| Formula | Symmetry | Case | Theory | CIE b* | C* value in CIELAB colour space | Solar absorptance of a flat surface [%] | Daylight transmittance at a film thickness of 10 nm [%] | Spectral width of the hyperbolic region [eV] | Polarization-dependent reflectance difference (633 nm) [points] |
|---|---|---|---|---|---|---|---|---|---|
| K$_{3}$Pd$_{2}$AuH$_{7}$ | Pmmm | wavelength: 633, thickness: 10 | r2SCAN+rVV10 | 17 | 20 | 44 | 72 | 2.06 | 55 |